Computed values

When IrSe2F (C2/m) is calculated with r2SCAN, the averaged Ir self-IFC is 364 N/m, the averaged Se self-IFC is 178 N/m and the averaged F self-IFC is 103 N/m.
We ran r²SCAN+rVV10 on monoclinic ScBi3S6 (No. 11) and found that its averaged Bi self-IFC is 113 N/m, its averaged Sc self-IFC is 77 N/m and its averaged S self-IFC is 94 N/m.
We ran r2SCAN on trigonal LiCsSeO4 (No. 159) and found that its averaged Cs self-IFC is 38 N/m, its averaged Li self-IFC is 64 N/m, its averaged Se self-IFC is 976 N/m and its averaged O self-IFC is 260 N/m.
We ran r²SCAN+rVV10 on orthorhombic Pd3K2Se4 (No. 70) and found that its averaged K self-IFC is 20 N/m, its averaged Pd self-IFC is 166 N/m and its averaged Se self-IFC is 123 N/m.
We ran r2SCAN on trigonal SrGeWO6 (No. 149) and found that its averaged Sr self-IFC is 93 N/m, its averaged Ge self-IFC is 410 N/m, its averaged W self-IFC is 636 N/m and its averaged O self-IFC is 244 N/m.
We ran r²SCAN+rVV10 on tetragonal potassium hexachloroniobate(IV) (K2NbCl6) (No. 128) and found that its averaged K self-IFC is 19 N/m, its averaged Nb self-IFC is 257 N/m and its averaged Cl self-IFC is 74 N/m.
We ran r²SCAN+rVV10 on cubic HgMg3Se4 (No. 215) and found that its averaged Mg self-IFC is 98 N/m, its averaged Hg self-IFC is 71 N/m and its averaged Se self-IFC is 113 N/m.
When cubic NiTiSb (No. 216) is calculated with r2SCAN, the averaged Ti self-IFC is 114 N/m, the averaged Ni self-IFC is 106 N/m and the averaged Sb self-IFC is 172 N/m.